Calculated properties

OH-terminated m-HfO2(-111) (terminal OH: 2.3 nm⁻², bridging OH: 2.3 nm⁻²), Hf atom (in C3H9HfNO; bonded to N and O, and to 3 O of the surface) of the adsorbed product of the step (O)2Hf(NEtMe)2* + H2O → (O)2Hf(NEtMe)(OH)* + HNEtMe (earlier: Hf(NEtMe)4 binds at O-H and loses NEtMe as HNEtMe, then the grafted group loses NEtMe as HNEtMe to another O-H), adsorption density 0.76 nm⁻²; r2SCAN ΔSCF on r2SCAN+rVV10 geometries (remark: its lab check passed, but had no case like this; its calibration, in a metal, may not carry over; the product may have lower forms; less sure for a transition metal in a compound); Hf 4f7/2 BE (vs. E_vac of the adsorbate-free surface, one-point calibration to experiment): 20.81 eV
(101) surface of α-cristobalite SiO2 with a single-silanol density of 4.9 nm⁻², Hf atom (in Cl2HHf; bonded to H and 2 Cl, and to 2 O of the surface) of the adsorbed product of the step O-HfCl3* + H2 → O-HfHCl2* + HCl (earlier: HfCl4 binds at O-H and loses Cl as HCl), adsorption density 0.61 nm⁻²; HSE06 ΔSCF on r2SCAN+rVV10 geometries (remark: its lab check passed, but had no case like this; its calibration, in a metal, may not carry over; the product may have lower forms; less sure for a transition metal in a compound); Hf 4f7/2 BE (vs. E_vac of the adsorbate-free surface, one-point calibration to experiment): 22.76 eV